DFT-PBE run on Pt3Zn (space group Pm-3m), on the lattice of Ag3Zn (remark: without LO-TO splitting) finished: highest Γ-point phonon frequency = 129 cm-1